At the r2SCAN+U level, NiPtGeO6 (space group P-31c) shows a sizes of spin moments (with spin-orbit coupling, Ni) of 1.77 μB, a sizes of spin moments (with spin-orbit coupling, Pt) of 0.32 μB, a sizes of spin moments (with spin-orbit coupling, O) of 0.26 μB and a net spin moment (with spin-orbit coupling) of 3.87 μB per formula unit.

At the r2SCAN level, Y6Mg23Bi (space group Fm-3m) shows a states at Fermi level with spin-orbit coupling of 0.62 per eV per atom.

According to r2SCAN, ScNbAs2 (space group R3m) has a states at the Fermi level of 0.036 per eV per atom.

At the r2SCAN level, NbV3Ga2 (space group C2/m) shows a resistivity times mean free path along worst axis of 23.9 ×10⁻¹⁶ Ω m².

At the r2SCAN+U+rVV10 shifted to the HSE06 gap level, C3H9F6N3O2V2 (space group P2221) shows an onset of direct absorption at 1 per μm of 4.49 eV, a calculated onset above band gap of 0.10 eV, an onset of direct absorption at 10 per μm of 5.77 eV, a direct absorption at 589 nm of 0.00 per μm and an efficiency of an ideal solar cell 0.5 μm thick by direct absorption of 0.0 %.

At the r2SCAN level, Y3AgAl3Ge2 (space group P-62m) shows a wavelength (dip in reflectance) of 510 nm and a reflectance (dip in reflectance) of 50 %.

At the HSE06 level, Ba5Bi3F (space group I4/mcm) shows a calculated least direct gap of 1.04 eV, a calculated band gap with spin-orbit coupling of 0.50 eV and a calculated least direct gap with spin-orbit coupling of 0.55 eV.

According to r2SCAN, Ta5GaGe2 (space group I4/mcm) has a permittivity at 633 nm (ε1) of 4.1 and a permittivity at 633 nm (ε2) of 20.